Calculated properties

B substituting for Si at the coincidence interface of Si-terminated CoSi2(111) with N-terminated WC-type TaN(0001), one solute atom per 0.86 nm², matched at 7:12 surface cells, rotated by 10.9°, TaN strained by -2.2% and -2.2% by r2SCAN (remark: not checked against measurements; an idealized interface, with no sites tried inside the TaN; a lower structure may exist; the clean interface may be only metastable; the conductor would break within itself first; the fracture surfaces are metastable) -> impurity segregation energy to the cleaved TaN face from substitutional solution in bulk CoSi2 (negative favours segregation) -2.32 eV
Cl-for-Si substitution at the Ru(0001)/Si-terminated CoSi2(111) CSL interface, Γ = 1/0.86 atoms/nm², 7:13 interface supercell, twisted by 5.2°, Ru lattice strained 2% and 2% by r2SCAN (remark: not checked against measurements; an idealized interface, with no sites tried inside the Ru; the conductor would break within itself first) -> bulk-to-free-surface segregation energy of a substitutional solute, bulk CoSi2 to CoSi2 fracture surface (negative ⇒ segregation favoured) -3.62 eV